DFT results

DFT-PBE run on layered perovskite caesium antimony bromide, Ge(Sb), substituted fraction x = 1/4 finished: substitution energy E_sub = 0.70 eV
LAK run on orthorhombic Ti₂NbVO₈ [No. 71] finished: maximum local spin moment = 1.719 μB
DFT-PBEsol run on NiAs-type vanadium monophosphide(101̄0) slab, 5.3 Å thin film finished: mean nearest-neighbour distance = 2.340 Å, slab thickness between the outermost nuclei = 4.626 Å, shortest interatomic distance = 2.327 Å
DFT (r2SCAN) run on hexagonal nickel monoselenide(101̄0) slab [No. 194], 9.5 Å thin film finished: mean nearest-neighbour distance = 2.449 Å, slab thickness between the outermost nuclei = 8.339 Å, shortest interatomic distance = 2.438 Å
DFT (LDA) run on Sn₂Se₃S, free-standing 2D crystal (remark: doubtful: the cell and its end members may not have kept one structure) finished: E_mix (reference: SnS₂ and SnSe₂ sheets of the same type) = 4.351 meV atom⁻¹
DFT-PBEsol run on rhombohedral V₆BiSb₃ [No. 160] finished: volume = 17.5 Å3/atom
DFT (r2SCAN) run on half-Heusler ScPdSb, Cuᵢ⁰, 24-atom host supercell finished: greatest distance moved by any host atom = 0.041 Å
DFT-PBEsol run on MgCu3 [R-3m], (11-20) surface, 4.1 Å film finished: mean nearest-neighbour distance = 2.475 Å, slab thickness between the outermost nuclei = 3.337 Å, shortest interatomic distance = 2.322 Å
DFT (LDA) run on tetragonal GeSi₂C₂Sn [No. 119], V(C)⁰, 30-atom host supercell finished: average DOS within approximately ±0.4 eV of the Fermi level = 0.202 states/eV per atom
DFT (LDA) run on rhombohedral Ga₄AsSb₃ [No. 160], Si(Ga) (site 3 of 4), 6.25% Si-doped finished: average DOS within approximately ±0.4 eV of the Fermi level = 0.108 states/eV per atom
DFT-PBE run on hexagonal CrNiAs [No. 189], P(As) (next to 3 Cr and 6 Ni), substituted fraction x = 1/9 finished: average DOS within approximately ±0.4 eV of the Fermi level = 0.555 states/eV per atom, spin polarization ratio near the Fermi energy = 24.55 %, M_tot per cell = 26.58 μB, maximum local spin moment = 2.773 μB
DFT-PBEsol run on monoclinic NiAl₂ [No. 12] finished: average DOS within approximately ±0.2 eV of the Fermi level = 0.339 states/eV per atom
DFT (r2SCAN) run on face-centered cubic elemental lithium finished: average DOS within approximately ±0.2 eV of the Fermi level = 0.452 states/eV per atom, mean magnitude of the group velocity on the Fermi surface = 8.750 10⁵ m/s
DFT-PBEsol run on monoclinic tantalum diarsenide (TaAs₂) [No. 12], (110) face, 12.5 Å thin film finished: mean nearest-neighbour distance = 2.591 Å, slab thickness between the outermost nuclei = 11.62 Å, shortest interatomic distance = 2.437 Å
SCAN run on trigonal Ga₃AlN₃As [No. 156] (remark: doubtful) finished: average DOS within approximately ±0.4 eV of the Fermi level = 0.091 states/eV per atom
r²SCAN+rVV10 run on Mo3ReS8 [Pmm2] finished: E_form = -0.91 eV/atom